{"formula": "211 MAX phase AlTa2C", "case": "substitutional iridium impurity at the tantalum site, 1 in 16", "xc": "DFT (PBEsol)", "substitution energy E_sub [eV]": 2.16}
{"formula": "tetragonal GaIn4P5", "sg": "I-4m2, no. 119", "xc": "HSE06 hybrid DFT", "cell volume per atom [Å³/atom]": 24.6}
{"formula": "Nb4Mo3Ru7", "sg": "P2/m", "case": "Ta substituting for Mo (8-fold site), 1 in 6", "xc": "HSE06 hybrid DFT", "DOS within ~0.4 eV of E_F [states/eV per atom]": 0.404}
{"formula": "rhombohedral Ga2Ru3V3 (11-20) surface", "sg": "R3m, no. 160", "case": "4.2 Å film", "xc": "r2SCAN meta-GGA", "calculated E_gap [eV]": 0.00}
{"formula": "orthorhombic Ag2BaGeS4 (1 0 0) surface", "sg": "I222, no. 23", "case": "10.0 Å film", "xc": "r2SCAN meta-GGA", "remark": "doubtful: a label or description may not fit the structure that was computed", "electron affinity [eV]": 3.83}
{"formula": "tetragonal InZn2AgTe4", "sg": "I-42m, no. 121", "case": "substitutional cadmium impurity at the indium site, 1 in 4", "xc": "DFT (PBEsol)", "remark": "doubtful", "total magnetization of the cell [μ_B]": 0.162, "largest atomic spin magnetic moment [μ_B]": 0.014}
{"formula": "triclinic Ni2Hf4AsP", "sg": "P-1, no. 2", "xc": "HSE06 hybrid DFT", "cell volume per atom [Å³/atom]": 16.6}
{"formula": "rhombohedral GaIn8Mg6", "sg": "R-3, no. 148", "xc": "r2SCAN meta-GGA", "cell volume per atom [Å³/atom]": 24.0}
{"formula": "tetragonal Al2Cu2NiPtTi2", "sg": "P-4m2, no. 115", "case": "neutral antisite aluminum on the nickel sublattice, 32-atom cell, from the pure elements", "xc": "DFT (PBEsol)", "defect formation energy [eV]": 1.28}
{"formula": "rhombohedral Al4Cu2Ti (11-20) surface", "sg": "R3m, no. 160", "case": "5.6 Å film", "xc": "DFT (PBEsol)", "calculated E_gap [eV]": 0.00}
{"formula": "YNiSn", "sg": "P-62m", "xc": "HSE06 hybrid DFT", "DOS within ~0.2 eV of E_F [states/eV per atom]": 0.287}
{"formula": "L12 NiFe3", "xc": "MACE-MPA-0 (machine-learned potential)", "cell volume per atom [Å³/atom]": 11.6}